With ωB97M-V//PBE0-D3(BJ), we obtain for the gas-phase reaction Ti(N(CH3)2)3Cp → Ti(CH3NCH2)(N(CH3)2)Cp + HN(CH3)2 (remark: not checked against measurements) a ΔH_298K of reaction of 145.6 kJ mol⁻¹.
Calculations on gaseous AlH(OMe)⁻ (singlet, anion of: hydrido(methoxo)aluminium) with ωB97X-D3(BJ) yield an aluminum–hydrogen distance (centre to ligand) of 1.729 Å, an Al–O interatomic distance of 1.784 Å and a θ_H-Al-O of 97 deg.
With r²SCAN+rVV10 + spin-orbit coupling, we obtain for O on B's site beside Cl on N's site in free-standing monolayer h-BN (remark: the same atoms are lower as another defect; the conduction band edge is a weakly bound state; such values missed their lab check) a (+1/0) defect level below the bottom of the conduction band of 4.46 eV and a (0/-1) defect level below the bottom of the conduction band of 2.40 eV.
With RPBE//r²SCAN+rVV10, we obtain for the etch reaction ZrF4(s) + 2 HBr(g) → ZrF2Br2(g) + 2 HF(g) of bulk solid ZrF$_{4}$ (C2/c) (remark: only r2SCAN+rVV10 has a lab check's verdict) an overall reaction energy per removed atom of 0.84 eV.
With HSE06 + transition-state theory with a kT/h prefactor, we obtain for V_O near the a-Al$_{2}$O$_{3}$/a-InGaZnO$_{4}$ interface (5.1 Å into the amorphous Al2O3 from interface 2, total charge +2, reaction: H in the O vacancy + H on a nearby anion → the vacancy + H2) (remark: one path at one site in one model; not checked against measurements) a log₁₀ of the forward reaction rate (s⁻¹) including zero-point energy at 125 °C of 1.2 and a log₁₀ of the forward reaction rate (s⁻¹) including zero-point energy at 400 °C of 6.2.
Calculations on MoO$_{2}$I$_{2}$(a) + BH$_{2}$(a) → MoO$_{2}$I(a) + BH$_{2}$I(a) on a Mo(321) surface with harmonic transition-state theory on rev-vdW-DF2 (remark: this method missed its lab check on barriers; only an estimate, as no saddle converged) yield a log10 of the forward reaction rate per site in s⁻¹ at unit coverages and 200 °C of -5.0, a log10 of the forward reaction rate per site in s⁻¹ at unit coverages and 300 °C of -2.0, a log10 of the forward reaction rate per site in s⁻¹ at unit coverages and 400 °C of 0.0 and a log10 of the backward rate constant in site⁻¹ s⁻¹ at 300 °C and unit coverages of 8.6.
Calculations on the gas-phase dissociation SnMe(NH2)2 → Sn(NH2)2 + CH3 with CCSD(T)//ωB97X-D3(BJ) (remark: not checked against measurements) yield a BDE at 0 K of 0.82 eV.
Calculations on adsorbed F atom on the bare (10$\bar{1}$0) surface of AlN (coverage of 1.08 nm⁻²) with ωB97M-V//r²SCAN+rVV10 (remark: not checked against measurements) yield a binding energy to the surface (negative if bound) of -4.57 eV and an adsorption energy per half F$_{2}$ molecule consumed, free F$_{2}$ as reference of -3.76 eV.